When lutetium ruthenium oxide (LuRu₃O₉) (P2₁/m, no. 11) is calculated with DFT (r2SCAN), the mean Lu Bader volume is 11.3 Å³, the mean Ru Bader volume is 9.9 Å³ and the mean O Bader volume is 11.7 Å³.
When BaSr₇CoFe₇O₂₄ (R3m, no. 160) is calculated with r²SCAN+U, the mean Ba Bader volume is 19.4 Å³, the mean Sr Bader volume is 15.1 Å³, the mean Co Bader volume is 7.0 Å³, the mean Fe Bader volume is 6.7 Å³ and the mean O Bader volume is 11.7 Å³.
When WSi (P213) is calculated with DFT (r2SCAN), the mean W Bader volume is 15.3 Å³ and the mean Si Bader volume is 13.4 Å³.
When NaAcTc2O8 (I-4) is calculated with DFT (r2SCAN), the mean Na Bader volume is 8.9 Å³, the mean Ac Bader volume is 20.7 Å³, the mean Tc Bader volume is 11.0 Å³ and the mean O Bader volume is 15.4 Å³.
When magnesium mercury chloride (MgHg₂Cl₆) (P1̄, no. 2) is calculated with r²SCAN+rVV10, the mean Mg Bader volume is 5.7 Å³, the mean Hg Bader volume is 20.6 Å³ and the mean Cl Bader volume is 29.4 Å³.
When C16H13N3S2 (P21) is calculated with r²SCAN+rVV10, the mean C Bader volume is 10.1 Å³, the mean H Bader volume is 6.2 Å³, the mean N Bader volume is 15.3 Å³ and the mean S Bader volume is 26.5 Å³.
When rubidium ytterbium iron selenide (RbYbFeSe₃) (Cmcm, no. 63) is calculated with r²SCAN+rVV10, the mean Rb Bader volume is 28.0 Å³, the mean Yb Bader volume is 15.5 Å³, the mean Fe Bader volume is 13.4 Å³ and the mean Se Bader volume is 36.5 Å³.
When Pd4Ag3Te (I4/mmm) is calculated with DFT (r2SCAN), the mean Pd Bader volume is 16.6 Å³, the mean Ag Bader volume is 16.0 Å³ and the mean Te Bader volume is 19.4 Å³.
When intermetallic ScZrPd₆ (P4/mmm, no. 123) is calculated with DFT (r2SCAN), the mean Sc Bader volume is 10.0 Å³, the mean Zr Bader volume is 12.4 Å³ and the mean Pd Bader volume is 17.4 Å³.
We ran DFT (r2SCAN) on scandium molybdenum oxide (Sc₂MoO₆) (P4₂/mnm, no. 136) and found that its mean Sc Bader volume is 8.4 Å³, its mean Mo Bader volume is 8.4 Å³ and its mean O Bader volume is 13.3 Å³.
When strontium iron aluminum oxide (Sr₂FeAlO₆) (P4/mmm, no. 123) is calculated with r²SCAN+U, the mean Sr Bader volume is 14.7 Å³, the mean Fe Bader volume is 6.4 Å³, the mean Al Bader volume is 3.2 Å³ and the mean O Bader volume is 12.0 Å³.
We ran DFT (r2SCAN) on intermetallic La₅Mg₄Ga (P4/mmm, no. 123) and found that its mean La Bader volume is 31.0 Å³, its mean Mg Bader volume is 29.7 Å³ and its mean Ga Bader volume is 32.1 Å³.
We ran r²SCAN+rVV10 on C₆H₉NO₇S (P1̄, no. 2) and found that its mean C Bader volume is 10.9 Å³, its mean H Bader volume is 3.6 Å³, its mean O Bader volume is 17.3 Å³, its mean N Bader volume is 7.0 Å³ and its mean S Bader volume is 5.2 Å³.
When nickel iridium germanide (Ni₂IrGe) (P4/mmm, no. 123) is calculated with DFT (r2SCAN), the mean Ni Bader volume is 10.3 Å³, the mean Ir Bader volume is 16.7 Å³ and the mean Ge Bader volume is 11.7 Å³.
When cesium sodium gallium hydride (CsNaGa₂H₈) (R3̄, no. 148) is calculated with DFT (r2SCAN), the mean Cs Bader volume is 39.2 Å³, the mean Na Bader volume is 10.5 Å³, the mean Ga Bader volume is 17.5 Å³ and the mean H Bader volume is 14.2 Å³.
We ran r²SCAN+rVV10 on yttrium platinum telluride (Y₃PtTe) (P2₁/m, no. 11) and found that its mean Y Bader volume is 19.6 Å³, its mean Pt Bader volume is 36.7 Å³ and its mean Te Bader volume is 41.2 Å³.
When Sn2TaSe6 (C2/m) is calculated with r²SCAN+rVV10, the mean Sn Bader volume is 17.1 Å³, the mean Ta Bader volume is 13.7 Å³ and the mean Se Bader volume is 30.9 Å³.
When europium boride (EuB₆) (Pm3̄m, no. 221) is calculated with DFT (r2SCAN), the mean Eu Bader volume is 17.8 Å³ and the mean B Bader volume is 9.0 Å³.
When barium platinum aluminum germanide (Ba₂Pt₆AlGe) (C2/m, no. 12) is calculated with DFT (r2SCAN), the mean Ba Bader volume is 25.2 Å³, the mean Pt Bader volume is 24.5 Å³, the mean Al Bader volume is 6.6 Å³ and the mean Ge Bader volume is 15.1 Å³.
When intermetallic Ca₄HgCdPb₂ (R3̄m, no. 166) is calculated with DFT (r2SCAN), the mean Ca Bader volume is 15.6 Å³, the mean Hg Bader volume is 37.4 Å³, the mean Cd Bader volume is 35.6 Å³ and the mean Pb Bader volume is 46.4 Å³.
When Na₃Sc₃TeSe₈ (R3̄m, no. 166) is calculated with r²SCAN+rVV10, the mean Na Bader volume is 9.4 Å³, the mean Sc Bader volume is 10.8 Å³, the mean Te Bader volume is 21.4 Å³ and the mean Se Bader volume is 35.3 Å³.
We ran r²SCAN+U on CaCrO(AsO₄) (C2/c, no. 15) and found that its mean Ca Bader volume is 11.9 Å³, its mean Cr Bader volume is 7.8 Å³, its mean As Bader volume is 7.5 Å³ and its mean O Bader volume is 13.6 Å³.
We ran DFT (r2SCAN) on intermetallic Mg₄PtZn₃ (P4/mmm, no. 123) and found that its mean Mg Bader volume is 6.0 Å³, its mean Pt Bader volume is 29.1 Å³ and its mean Zn Bader volume is 27.2 Å³.
When Nb2PtN (Cmcm) is calculated with DFT (r2SCAN), the mean Nb Bader volume is 12.6 Å³, the mean Pt Bader volume is 19.3 Å³ and the mean N Bader volume is 10.0 Å³.
We ran DFT (r2SCAN) on Sn₂IF₃ (Cmcm, no. 63) and found that its mean Sn Bader volume is 23.3 Å³, its mean I Bader volume is 46.5 Å³ and its mean F Bader volume is 14.7 Å³.
When lithium manganese indium chloride (LiMnIn₂Cl₅) (Cmc2₁, no. 36) is calculated with r²SCAN+U+rVV10, the mean Li Bader volume is 3.6 Å³, the mean Mn Bader volume is 11.6 Å³, the mean In Bader volume is 28.6 Å³ and the mean Cl Bader volume is 30.6 Å³.
We ran DFT (r2SCAN) on intermetallic ScZrCoZn (F4̄3m, no. 216) and found that its mean Sc Bader volume is 11.2 Å³, its mean Zr Bader volume is 16.1 Å³, its mean Co Bader volume is 21.5 Å³ and its mean Zn Bader volume is 20.5 Å³.
When CsZn₂AsH₂ (Cmcm, no. 63) is calculated with DFT (r2SCAN), the mean Cs Bader volume is 41.8 Å³, the mean Zn Bader volume is 14.7 Å³, the mean As Bader volume is 38.6 Å³ and the mean H Bader volume is 12.4 Å³.
When C4H2Cl2N2S (P21/c) is calculated with r²SCAN+rVV10, the mean C Bader volume is 9.0 Å³, the mean H Bader volume is 5.9 Å³, the mean N Bader volume is 14.8 Å³, the mean S Bader volume is 19.7 Å³ and the mean Cl Bader volume is 28.8 Å³.
When cesium tin fluoride (Cs₃SnF₇) (P4/mbm, no. 127) is calculated with DFT (r2SCAN), the mean Cs Bader volume is 35.5 Å³, the mean Sn Bader volume is 9.2 Å³ and the mean F Bader volume is 16.7 Å³.
When Ba₂Gd(CO₃)₂F₃ (Pbcn, no. 60) is calculated with DFT (r2SCAN), the mean Ba Bader volume is 23.7 Å³, the mean Gd Bader volume is 13.6 Å³, the mean C Bader volume is 3.1 Å³, the mean O Bader volume is 14.2 Å³ and the mean F Bader volume is 14.8 Å³.
We ran DFT (r2SCAN) on Sr₂CdO₂Br₂ (C2/m, no. 12) and found that its mean Sr Bader volume is 18.8 Å³, its mean Cd Bader volume is 18.5 Å³, its mean O Bader volume is 16.4 Å³ and its mean Br Bader volume is 36.9 Å³.